Computed values

With r2SCAN+rVV10, we obtain for Rh4Cu5 [I4/mmm] a mean density of states in a window of roughly ±0.4 eV centred on E_F of 1.041 states/eV per atom.
Calculations on hexagonal Nb4C2SiGe [P-6m2] with r2SCAN yield a mean density of states in a window of roughly ±0.4 eV centred on E_F of 0.365 states/eV per atom.
With PET-MAD-S 1.6 (machine-learned potential), we obtain for a neutral Sn vacancy (5-fold site) in Sr2Rh4Sn3Bi [P-4m2] (30-atom cell, from the pure elements) an E_form of 3.31 eV.
Calculations on a neutral tin vacancy (VSn) in cubic SnPdTi6 [Pm-3] (periodic cell with 32 atoms) with optB88-vdW yield a mean density of states in a window of roughly ±0.4 eV centred on E_F of 1.375 states/eV per atom.
With HSE06, we obtain for a selenium atom occupying a silicon lattice site (SeSi) in orthorhombic MgSiN2 [Pna21] (1 out of 8) a cell parameter a of 5.484 Å, a length of lattice vector b of 6.456 Å, a c lattice constant of 4.920 Å, an average distance from the dopant site to its 4 nearest neighbors of 1.986 Å and a volumetric strain based on volume per atom of 3.014 %.
Calculations on the (10-10) face of rhombohedral ZnMg5 [R32] (9.2 Å thin film) with HSE06 (remark: doubtful: it includes the strain energy of another functional's geometry) yield a surface energy of 0.75 J/m².
With r2SCAN+D3(BJ), we obtain for a 2D slab of tetragonal RuS [P4/nmm] (4 monolayers) a calculated VBM–CBM gap of 0.00 eV.
Calculations on a chlorine atom occupying a sulfur lattice site (ClS) in tetragonal Pt2SSe [P-4m2] (1 out of 8) with MACE-MPA-0 (machine-learned potential) yield a substitution energy E_sub of 1.08 eV.
Calculations on the (001) surface of La5YIn6 [Immm] (8.2 Å film) with HSE06 yield a calculated VBM–CBM gap of 0.00 eV.
With LAK, we obtain for a rhenium atom occupying a tungsten lattice site (ReW) in orthorhombic WUC2 [Pnma] (25% Re doping) a mean density of states in a window of roughly ±0.4 eV centred on E_F of 1.012 states/eV per atom.
Calculations on the (110) face of tetragonal Zn4IrY5 [P4/mmm] (7.4 Å thin film) with SevenNet-l3i5 (machine-learned potential) yield a surface energy of 0.71 J/m².
With HISS, we obtain for orthorhombic SnLa2O5 [Pbam] an average volume per atom of 13.4 Å3/atom.
With r2SCAN, we obtain for the (010) face of triclinic PdSeI2 [P-1] (19.0 Å thin film) an electron affinity of 5.72 eV.
Calculations on an arsenic atom occupying a tellurium lattice site (AsTe) (site 1 of 3) in orthorhombic Hg2Cd2STe3 [Pmm2] (1 out of 12) with r2SCAN+SOC (remark: doubtful: it includes the strain energy of another functional's geometry) yield a substitution energy E_sub of 1.11 eV.
With PBEsol, we obtain for Bi3SbSe6 [P21/m] a cell parameter a of 12.02 Å, a length of lattice vector b of 4.077 Å, a c lattice constant of 12.11 Å, a ρ of 7.188 g/cc, a nearest-neighbor distance averaged over all atoms of 2.784 Å and a ∠(a, c) of the conventional cell of 107.9 deg.
With v2-sregTM, we obtain for rhenium on the tin site in Ruddlesden-Popper Ba2SnO4 [I4/mmm] (1 in 5) (remark: doubtful: differences from other cells or methods may come from unequal k-meshes, smearings or other settings) a maximum spin magnetic moment on a single atom of 2.238 μ_B.
Calculations on a manganese atom occupying an iridium lattice site (MnIr) in orthorhombic IrB [Cmcm] (1 out of 16) with r2SCAN+rVV10 yield a substitution energy E_sub of 1.07 eV.
Calculations on the (010) face of monoclinic Al2In3P5 [Cm] (8.1 Å thin film) with HSE06 yield a nearest-neighbor distance averaged over all atoms of 2.400 Å, a slab thickness d between the centres of the outermost atoms of 6.637 Å and a separation of the closest pair of atoms of 2.322 Å.
Calculations on the (100) face of orthorhombic Cd2SSe [Pmmn] (5.8 Å thin film) with rMS-RPBEl yield a mean density of states in a window of roughly ±0.2 eV centred on E_F of 0.250 states/eV per atom.
With r2SCAN, we obtain for the (010) surface of Ba5ZnIn2 [Pbam] (7.1 Å film) a nearest-neighbor distance averaged over all atoms of 3.551 Å, a slab thickness d between the centres of the outermost atoms of 6.348 Å and a separation of the closest pair of atoms of 3.530 Å.
With HSE06, we obtain for a tantalum atom occupying a niobium lattice site (TaNb) (3-fold site) in rhombohedral Nb4Ba5LiO15 [R-3m] (1 out of 4) a mean density of states in a window of roughly ±0.4 eV centred on E_F of 0.141 states/eV per atom.
Calculations on a neutral nickel-on-titanium antisite (NiTi) (next to 4 Co, 2 Ni and 5 Si) in orthorhombic NiCoTi2Si2 [Pmc21] (24-atom simulation cell, with respect to the elemental phases) with PET-OMat-S (machine-learned potential) yield an E_form of 1.62 eV.
With LDA, we obtain for the neutral molybdenum self-interstitial (Mo(i)) in cubic Pd12Mo [Im-3] (Pd-rich environment, 26 atoms per supercell) (remark: doubtful: it includes the strain energy of another functional's geometry) an E_form of 0.74 eV.
Calculations on the (110) face of cubic AlMn [Pm-3m] (14.4 Å thin film) with r2SCAN yield a net magnetic moment μ of 1.69 μB per atom.